Simulation summary

## Ga1 In1 Te1 (P3m1, No. 156)
r²SCAN+rVV10 results
mean atomic volume: 26.8 Å³ per atom